Calculated properties

Compound; Space group; Functional; Bulk modulus [GPa]
HgBeS₂; Cm; PBEsol; 75
Au₂MoMg; P4/mmm; PBEsol; 151
NbHf₃C₂N₂; P4/mmm; PBEsol; 281
SnSi₅; I-4m2; PBEsol; 81
CdAuCuSiTe₄; I-4; PET-OMAD-S (machine-learned potential); 53
Hg3S2Se; P-4m2; PET-OMat-S (machine-learned potential); 46
ScLiCl₄; P2/m; PET-OMAD-S+D3(BJ) (machine-learned potential); 22
PtSe2I6; P-1; PET-OMat-S+D3(BJ) (machine-learned potential); 16